crystal	space group	system	method	remark	result
m-zirconium dioxide	-	germanium–lanthanum complex (Ge_Zr–La_Zr), charge 0, spin 1/2, about C1 symmetry, nucleus: Zr with 7 O at 2.02 to 2.37 Å, 2.13 Å from the atom with the most spin	DD-PBE0 on HSE06 geometries	a lower, rearranged state exists	CQ(⁹¹Zr) -42.2 MHz; local spin population from Voronoi analysis -0.017 electrons
HZO (HfZrO4)	Pc, no. 7	fluorine–scandium complex (F_O–Sc_Hf), polar orthorhombic phase, Hf and Zr in alternate (001) planes, charge -1, spin 1/2, on the O site with 2 Hf and 1 Zr at a mean 2.11 Å, about C1 symmetry, nucleus: Zr with 7 O at 2.02 to 2.30 Å, 3.52 Å from the atom with the most spin	r²SCAN on HSE06 geometries	not checked against measurements	CQ(⁹¹Zr) 23.2 MHz